{"formula": "HfSbTe", "sg": "P4/nmm", "xc": "r²SCAN", "calculated VBM–CBM gap [eV]": 0.00}
{"formula": "BeAg₂GeSe₄", "sg": "I-4", "xc": "HSE", "calculated VBM–CBM gap [eV]": 1.69}
{"formula": "MnAl2O4 spinel", "sg": "Fd-3m", "xc": "r2SCAN+U", "calculated VBM–CBM gap [eV]": 3.69}
{"formula": "La5AgS8", "sg": "I-4", "xc": "HSE", "calculated VBM–CBM gap [eV]": 2.44}
{"formula": "Sb₄Te₂S", "sg": "R-3m", "xc": "HSE", "calculated VBM–CBM gap [eV]": 0.00}
{"formula": "NaKSe₃", "sg": "Cmc2₁", "case": "start: r²SCAN", "xc": "GW (G₀W₀@r2SCAN)", "calculated VBM–CBM gap [eV]": 1.98}
{"formula": "K6MgH8", "sg": "Fm-3m", "xc": "r²SCAN", "calculated VBM–CBM gap [eV]": 2.72}
{"formula": "MgHgZn2Se4", "sg": "I-42m", "xc": "GW (G₀W₀@HSE06)", "calculated VBM–CBM gap [eV]": 2.44}
{"formula": "Ga₆FeTb₂", "sg": "Fm-3m", "xc": "r²SCAN", "remark": "4f levels left out", "calculated VBM–CBM gap [eV]": 0.00}
{"formula": "SnNi₄Sb₁₂", "sg": "Im-3", "xc": "HSE", "calculated VBM–CBM gap [eV]": 0.00}
{"formula": "BiAcSe", "sg": "I4/mmm", "xc": "HSE", "calculated VBM–CBM gap [eV]": 0.00}
{"formula": "Cu₃SiO₄", "sg": "C2", "xc": "r2SCANh", "calculated VBM–CBM gap [eV]": 0.76}
{"formula": "Mg2VO3", "sg": "C2/m", "xc": "r2SCAN+U", "calculated VBM–CBM gap [eV]": 2.66}
{"formula": "tetragonal SrHfO3", "sg": "I4/mcm", "experiment": "SrHfO3 (cubic perovskite, Pm-3m): band gap = 6.1 eV", "xc": "HSE", "calculated VBM–CBM gap [eV]": 5.72}
{"formula": "Ru₄Ca₃SrO₁₂", "sg": "Pm", "xc": "r²SCAN", "calculated VBM–CBM gap [eV]": 0.00}
{"formula": "Ga₃Co₂Ca", "sg": "Cmcm", "xc": "r²SCAN", "calculated VBM–CBM gap [eV]": 0.00}